Calculated properties

crystal, space group, system, functional, remark, result
triclinic C10H4Cl2N2S, P-1, -, HSE06+D3, -, calculated band gap 2.39 eV
SrPdZnAsSb, P4/nmm, -, PBEsol, -, N(E) within ~0.2 eV of EF 0.493 states/eV per atom
monoclinic Sc2Cu6Ge, C2/m, "uniaxially strained by +3% along [100], zero transverse strain", PBEsol, doubtful, strain energy 7.929 meV per atom
tetragonal Zr2MnIr2CoAl2, P-4m2, -, MACE-MPA-0 (machine-learned potential), without LO-TO splitting, maximum zone-center phonon frequency (no LO-TO splitting) 305 cm-1
cubic NaAg3HfTe4, P-43m, -, r2SCAN, -, E_form -0.59 eV/atom
hexagonal GdCuSi, P6_3/mmc, "-4.5% biaxial strain in (10-10), no Poisson relaxation", r2SCAN, -, N(E) within ~0.2 eV of EF 0.302 states/eV per atom; spin polarization around the Fermi energy 57.43 %; highest spin moment of any atom 6.823 Bohr magnetons
C24H16S2, P21/c, at 1.5 GPa, r2SCAN+D3(BJ)-ATM, -, directionally averaged hole effective mass (harmonic mean) 2.407 m_0
orthorhombic Zr2TiV6Mn3, Immm, "ε_[001] = +1%, uniaxial", r2SCAN, -, cell length a 4.247 Å; unit-cell edge length b 8.845 Å; lattice parameter c 9.097 Å; crystallographic density Dx 6.811 g/cm³; nearest-neighbor distance averaged over all atoms 2.531 Å; shortest bond length from V to its first coordination sphere 2.449 Å
tetragonal Mg2Hg3Te5, I-4m2, +1.6% (001) biaxial strain, CAM-B3LYP, "doubtful: the k-mesh, or the interpolation on it, may be too coarse", calculated direct band gap 3.795 eV
tetragonal TiCoCu, I4mm, -, PBEsol, -, V/N 12.3 Å³ per atom
monoclinic Ca2IrAlO6, C2/m, -, r2SCAN, -, power reflection coefficient at 589 nm 23.62 %; 589 nm refractive index 2.170; k at 589 nm 1.147; 193 nm refractive index 1.768; k at 193 nm 0.846
CdCo2AsP, I4mm, -, RPA@r2SCAN, doubtful: it includes the strain energy of another functional's geometry, E_form -0.12 eV/atom
tetragonal Hf8Ru3Pd, P4/mmm, -, PBEsol, -, V/N 18.2 Å³ per atom
monoclinic ZrSnPt2Se8, C2/m, -, PET-OMat-S (machine-learned potential), doubtful: it includes the strain energy of another functional's geometry, E − E(P2/m ordering) -20.06 meV per atom
tetragonal Sr4MgO5, I4/mmm, -, MACE-MPA-0 (machine-learned potential), -, GH 59.19 GPa; aggregate Young's modulus Y (VRH) 144.0 GPa; C11 161.7 GPa; C12 50.45 GPa; C13 45.08 GPa; C33 158.5 GPa
PbSn2CdTe4, Pmm2, -, PET-OMAD-S (machine-learned potential), -, "GH 20.23 GPa; aggregate Young's modulus Y (VRH) 52.59 GPa; ν (Hill average) 0.300; speed of sound (longitudinal, polycrystalline) 3.126 km/s; polycrystalline shear wave velocity 1.671 km/s; Debye temperature from elastic constants 177.7 K"
cubic Rh7Sn, Fm-3m, -, vdW-DF-cx, -, N(E) within ~0.2 eV of EF 1.028 states/eV per atom
tetragonal AgNbWO6, P-42_1m, -, r2SCAN, -, median energy of optical transitions 5.750 eV
monoclinic Y4N2STe2, C2/m, "ε_[001] = +1.6%, uniaxial", HSE06, -, calculated band gap 1.59 eV
Ti2Al3Co3, R-3m, -, PBEsol, -, wavenumber of the lowest-lying optical phonon at the Brillouin zone centre (negative if imaginary) 123.8 cm-1
rhombohedral YAlB2O6, R-3, -, HSE06, doubtful, directionally averaged hole effective mass (harmonic mean) 1.332 m_0
triclinic WMo2, P-1, P = 15 GPa, r2SCAN, -, distance from molybdenum to the furthest atom in its first coordination sphere 2.698 Å; volumetric strain -4.586 %
orthorhombic Ti3Ru3IrPt2Sn3, Imm2, "ε_[100] = +2.25%, uniaxial", HSEsol, "doubtful: the average over energy may be far from the value at the Fermi level itself, and can even change the other way", N(E) within ~0.4 eV of EF 0.217 states/eV per atom
monoclinic Ti3Sn2N5, C2/m, -2% (010) biaxial strain, PBEsol, -, N(E) within ~0.2 eV of EF 0.440 states/eV per atom; strain energy 8.840 meV per atom; avg. in-plane stress (+ = tension) -6.100 GPa